Computed values

| Compound | Symmetry | System | Functional | Remark | Result |
|---|---|---|---|---|---|
| C$_2$Co$_3$Cr$_4$Ir | Cm, #8 | - | DFT (PBEsol) | doubtful | largest spin moment on one atom 1.094 μB; energy of mixing from Cr2Ir2C and Cr2Co2C in the R-3m structure -9.490 meV/atom |
| TiPd9Te2 | P4/mmm | neutral Te vacancy, 24-atom cell, from the pure elements | hybrid DFT (HSE06) | doubtful: it includes the strain energy of another functional's geometry | defect formation energy 2.0 eV |
| CaLa$_2$Te$_3$ | - | (10$\bar{1}$0)-oriented film, about 12 Å thick ({211} on the underlying cubic axes) | DFT (r2SCAN) | - | computed band gap 0.0 eV |
| MoPt$_3$ | Pmmm, #47 | (110) face, 6.8 Å film | r²SCAN+SOC | - | density of states within about 0.2 eV of the Fermi level 0.841 states/eV per atom |
| Ag$_8$In$_2$Sn | C2/m, #12 | (100) face, 14.3 Å film | MGGAC | - | work function 4.3 eV |
| GeLa$_2$Ni$_4$Si$_3$ | P$\bar{4}$m2, #115 | neutral missing La atom (v$_{La}$), 30-atom cell, from the pure elements | hybrid DFT (HSE06) | doubtful: it includes the strain energy of another functional's geometry | defect formation energy 4.9 eV |
| Ge$_4$NbW | C2/m, #12 | (110) face, 12.4 Å film | optB86b-vdW | - | density of states within about 0.2 eV of the Fermi level 0.492 states/eV per atom |
| Ag$_2$BiLiRb$_3$Sb | Pm, #6 | - | MACE-MPA-0 (machine-learned potential) | doubtful: it relaxed to a cell whose proportions differ from the given one's by over 8% | volume 37 Å³/atom |
| Al$_4$Au$_2$Ca$_2$PdPt | Amm2, #38 | - | PET-MAD-S 1.6 (machine-learned potential) | - | volume 20 Å³/atom |
| AuLa$_2$Si$_2$Zn | P$\bar{6}$m2, #187 | (11$\bar{2}$0) face, 10.6 Å film | DFT (PBEsol) | - | work function 3.7 eV |
| Ni$_5$V | Cmmm, #65 | (100) face, 3.5 Å film | MEAM (force field) | - | surface energy 2.1 J/m2 |
| NiSi$_4$Ti$_2$Zr | Pm, #6 | - | HISS | doubtful: the average over energy may be far from the value at the Fermi level itself, and can even change the other way | density of states within about 0.4 eV of the Fermi level 0.357 states/eV per atom |